First-principles data

Within HSE06, Li₂GeP₂ (I4̄2d) is found to have a net magnetic moment of 0.00 μB per atom.
Ag₂MnTeO₆ (P3̄1c) was studied in r2SCAN, where its net magnetic moment equals 0.00 μB per atom.